Calculated properties

Q: What does r2SCAN on HSE06 geometries give for Hg_Al in wurtzite AlN (charge +1, spin 1, about Cs symmetry, nucleus: Al with 4 N at 1.87 to 1.92 Å, 1.92 Å from the atom with the most spin)?
A: The ²⁷Al quadrupolar coupling constant is 6.01 MHz and the Voronoi atomic spin population ρ is 0.000 electrons.